First-principles data

* Na4FeO4 (sodium ferrate(IV)) [P-1, No. 2]: r²SCAN ΔE_f -1.6 eV/atom
* CeO12Tl2U3 [R-3m, No. 166]: r²SCAN ΔE_f -2.9 eV/atom
* Y2SnTe [R-3m]: r2SCAN+rVV10 ΔE_f -1.3 eV/atom
* Ba2Pd2Cu [Immm]: r²SCAN ΔE_f -0.4 eV/atom
* MgPdRuSn [F-43m, No. 216]: r²SCAN ΔE_f -0.4 eV/atom
* BiNa2PmS4 [P2/m, No. 10]: r²SCAN ΔE_f -1.5 eV/atom
* GaNi14Ru [Amm2, No. 38]: r²SCAN ΔE_f 0.0 eV/atom
* Ga2In12Sn5 [C2/m, No. 12]: r²SCAN ΔE_f 0.1 eV/atom
* AlCeNi [P-62m, No. 189]: r²SCAN ΔE_f -0.5 eV/atom
* CsO8S2V [R-3, No. 148]: r2SCAN+U ΔE_f -2.0 eV/atom
* MnNi12Sb3 [P4/mmm, No. 123]: r²SCAN ΔE_f -0.1 eV/atom
* BiP2Sc6Se3 [C2/m, No. 12]: r²SCAN ΔE_f -1.6 eV/atom